| formula | space group | functional | result |
|---|---|---|---|
| SrBi2IrO6 | No. 14 | r2SCAN | volume per atom 14.8 A^3/atom |
| Ba2Ge2Bi | No. 127 | r²SCAN+rVV10 | imaginary dielectric function ε2 (interband only) at 3 eV 8.8; imaginary dielectric function ε2 (interband only) at 5 eV 5.9 |